With RPBE, we obtain for Mn solute at the Σ13 (320)/[001] symmetrical tilt grain boundary of fcc Cu (0.69 nm² per solute atom) (remark: the same calculation in r2SCAN missed its lab check) an E_seg,min (from a bulk Cu substitutional site, negative if bound) of -0.28 eV.